DFT results

F on O's site in amorphous In-Ga-Zn oxide (In:Ga:Zn = 2:2:1), Fermi level at the conduction band minimum, against ½F2 and ½O2 by DFT (r2SCAN) (remark: a learned potential made the glass; not checked against measurements; some sites trap no further electrons) => standard deviation of the defect formation energy across sites (q = +1) 0.25 eV
BCl$_3$ precursor or reactant on a dried a-SiO$_2$ film surface with strained, exposed Si and 1.4 free OH/nm², coverage 0.69 per nm², reacted: split into BCl2 (on O) and Cl (on Si), 1 B-Cl bond opened by rev-vdW-DF2//r2SCAN+rVV10 (remark: the same calculation in r2SCAN+rVV10 missed its lab check; one small patch, and a learned potential made the glass; the surface is metastable, as it has a lower form; other products may be lower) => adsorption energy with surface reaction, referenced to the gas-phase molecule (exothermic negative) -3.12 eV